Simulation summary

1. six-coordinated surface site of GaF3(01-12), reaction Ga* + F* + H(Me2amd)(g) → Ga(Me2amd)* + HF(g) (Me2amd = N,N'-dimethylacetamidinate) at a top Ga atom (originally bonded to 6 F), 2.01 nm² cell: ωB97M-V//r2SCAN+rVV10 (remark: not checked against measurements) reaction energy of ligand uptake -1.61 eV
2. fluorinated monoclinic ZrO2(-111), with 18.0 F per nm², reaction Zr* + F* + H2O(g) → Zr(OH)* + HF(g) at a top Zr atom (originally bonded to 6 F; already out on the surface, 6.4 Å from its lattice site), in a rebuilt form of the surface, 1.33 nm² cell: HSE06-D3(BJ)//r2SCAN+rVV10 (remark: not checked against measurements; includes a rearrangement of the surface; the surface has many rebuilt forms, and lower ones may exist; the surface is metastable, as it has a lower form) reaction energy of ligand uptake 0.46 eV